At the r2SCAN + SOC level, MgFePd14 (P4/mmm) shows a Fe orbital magnetic moment (spin quantization axis along c) of 0.056 μ_B and an orbital moment μL of Fe for spins parallel to the a axis of 0.062 μ_B.
At the HSE06 level, a randomly mixed alloy of ZnxNi1−xO (x = 0.875) (P63mc) shows a calculated electronic band gap of 2.1 eV.
According to r2SCAN with HSE06 band edges, W on Lu's site in Lu6WO12 (R-3) (in the growth that favours it most) (remark: further charges may be stable) has a defect formation energy at the valence band maximum (q = +3) of -7.90 eV, a defect formation energy at the valence band maximum (q = +2) of -4.83 eV and a defect formation energy at the valence band maximum (q = +1) of -1.46 eV.
At the r2SCAN with HSE06 band edges level, F at the O position (F_O) in ZrCuSiAs-type LaZnAsO (P4/nmm) (at the chemical potential limit most favorable to the defect) (remark: further charges may be stable) shows a ΔHf (EF = E_VBM + Eg/2) of -0.19 eV.
According to r2SCAN + SOC, Ca2MgBi2 (Cmc21) (remark: The undoped crystal's own electrons and holes change the coefficient by 10 μV/K or more up to 10¹⁸ per cm³ at 300 K, up to 10¹⁹ at 600 K and up to 10¹⁹ at 900 K, and the second set's often at heavier doping and lower temperature too. Those values, of which some even have their sign reversed, hang on the gap, and on giving electrons and holes the same relaxation time. r2SCAN usually makes a gap too narrow. HSE06 gives these bands a gap of 0.20 eV) has a 600 K thermoelectric power (TEP) without doping of -1 uV/K.
According to r2SCAN+rVV10, Ba3AuAs (C2/m) has a modulus of the arsenic nuclear quadrupole coupling e²Qq/h of 14.9 MHz and a highest As NQR frequency of 7.87 MHz.
At the r2SCAN with HSE06 band edges level, K at the Ba position (K_Ba) in BaTi5O11 (P21/c) (at the chemical potential limit most favorable to the defect) shows a defect formation energy at the valence band maximum (q = +2) of -0.78 eV.
According to r2SCAN+rVV10, Ag2NpBr6 (P-31m) has an atomization energy per atom of 3.35 eV atom⁻¹ and a crystallographic density Dx of 5.86 g cm⁻³.
According to r2SCAN+U, Mn3In2O8 (P-1) has an average partial charge on manganese by Bader partitioning of 1.89 e, an average partial charge on indium by Bader partitioning of 1.99 e and an average partial charge on oxygen by Bader partitioning of -1.21 e.
According to HSE06 + SOC, holes in PdGeS3 (C2/m) has a Seebeck coefficient at 900 K and a carrier concentration of 1e+18 cm⁻³ of 705 uV/K, a Seebeck coefficient at 900 K and a carrier concentration of 1e+19 cm⁻³ of 507 uV/K, a Seebeck coefficient at 900 K and a carrier concentration of 1e+20 cm⁻³ of 314 uV/K and a Seebeck coefficient at 900 K and a carrier concentration of 1e+21 cm⁻³ of 158 uV/K.
At the HSE06 + SOC level, positive charge carriers (holes) in Cu2HgGeSe2S2 (Fmm2) shows a Seebeck coefficient at 600 K and a carrier concentration of 1e+18 cm⁻³ of 653 uV/K, a Seebeck coefficient at 600 K and a carrier concentration of 1e+19 cm⁻³ of 456 uV/K, a Seebeck coefficient at 600 K and a carrier concentration of 1e+20 cm⁻³ of 269 uV/K and a Seebeck coefficient at 600 K and a carrier concentration of 1e+21 cm⁻³ of 117 uV/K.
At the r²SCAN level, SrIrBN (P4/nmm) shows a modulus of the iridium nuclear quadrupole coupling e²Qq/h of 293 MHz, a highest Ir NQR frequency of 147 MHz, a B-site Vzz of -2.03 ×10²¹ V/m², a modulus of the boron nuclear quadrupole coupling e²Qq/h of 2.00 MHz and a highest B NQR frequency of 0.998 MHz.
At the r²SCAN level, beta-Li3PO4 shows a barrier height for polarisation switching, upper bound of 111 meV/atom, an upper bound to the double-well depth of the polar distortion of 111 meV/atom and an excess energy of the non-polar reference phase over the polar crystal of 111 meV/atom.
According to r²SCAN, the 193Ir Mössbauer spectrum of Lu5Ir3 (P63/mcm) has a quadrupole splitting (QS) at the Ir site of -1.60 mm/s, an Ir-site Vzz of -9.80 ×10²¹ V/m² and an EFG asymmetry (Ir) of 0.59.
According to r²SCAN, CaBiO3 (R3) has a square root of the c-axis mean-square displacement (MSD) of Ca at 298 K of 0.090 Å, a square root of the c-axis mean-square displacement (MSD) of Bi at 298 K of 0.072 Å and a square root of the mean-square displacement (MSD) of O along an axis normal to c at 298 K of 0.092 Å.
At the r2SCAN+rVV10 with HSE06 band edges level, P-3m1 SrMg2N2(0001) on Fm-3m PbS(100) (remark: this method missed its lab check) shows a conduction band offset (SrMg2N2 relative to PbS) of 2.56 eV.
According to r2SCAN+rVV10, P42/nmc HfO2(101) on P3121 BiPO4(10-10) has a W_sep of 1.52 J/m2 and an interface dipole of -0.53 eV.
At the r2SCAN with HSE06 band edges level, interstitial Hf in HfSnO4 (Cmmm) (in the growth that favours it most) (remark: further charges may be stable) shows a ΔHf (EF = E_VBM + Eg/2) of 2.13 eV.
In the lab, Ba0.5Sr0.5TiO3 (alloy, Pm-3m) shows an optical gap of 3.2 eV (film, spin-coated at 8000 rpm on Si, annealed at 850 C, Tauc plot from reflectance). According to G0W0 from r2SCAN, plus r2SCAN's shift by spin-orbit coupling, BaSrTi2O6 (Fm-3m) (geometry: r2SCAN) has a calculated electronic band gap of 3.3 eV.
According to r2SCAN with HSE06 band edges, Te at the Sb position (Te_Sb) in BaSbO2Cl (Cmcm) (remark: further charges may be stable) has an ε(+1/-1) − Ev of 2.69 eV and an Ec − ε(+1/-1) of 1.29 eV.
At the r²SCAN level, Cr5Rh6Ir (Immm) shows a formation energy relative to the convex hull of 7 meV/atom.
According to r2SCAN + SOC, n-type conduction in AuSb2S2 (P21/m) (remark: The undoped crystal's own electrons and holes change the coefficient by 10 μV/K or more up to 10²¹ per cm³ at 300 K, up to 10²¹ at 600 K and up to 10²¹ at 900 K, and the second set's often at heavier doping and lower temperature too. Those values, of which some even have their sign reversed, hang on the overlap, and on giving electrons and holes the same relaxation time. r2SCAN can close a real gap. HSE06 gives these bands no gap) has a Seebeck coefficient at 600 K and a carrier concentration of 1e+18 cm⁻³ of 4 uV/K, a Seebeck coefficient at 600 K and a carrier concentration of 1e+19 cm⁻³ of 4 uV/K, a Seebeck coefficient at 600 K and a carrier concentration of 1e+20 cm⁻³ of 4 uV/K and a Seebeck coefficient at 600 K and a carrier concentration of 1e+21 cm⁻³ of 2 uV/K.
According to r2SCAN with HSE06 band edges, C at the O position (C_O) in PbAs2O6 (P-31m) (at the chemical potential limit most favorable to the defect) has a defect formation energy at the valence band maximum (q = +2) of 1.88 eV.
Measurements on SiC (3C, F-43m) find a defect level below the conduction band of 54 meV (for N, donor, neutral). According to DD-RSH-CAM, N at the C position (N_C) in 3C-SiC (F-43m) (remark: further charges may be stable) has an ε(+1/0) − Ev of 2.41 eV.